With DFT (r2SCAN), we obtain for F at the Σ5 (210)[001] symmetric tilt grain boundary in fcc Cu (substitutional (Cu replaced), solute loading 7.0 atoms per nm²) (remark: the solute changed the boundary's structure) a minimum F–Cu separation of 2.11 angstrom, a Q_Bader of solute F of -0.77 e and a grain boundary expansion relative to the clean boundary, measured along the boundary normal of -0.14 angstrom.